Task: estimate the GGA-PBEsol result for the (11-20) surface of MgCdSSe [R3m] (4.2 Å film).
Answer: surface formation energy 0.40 J/m2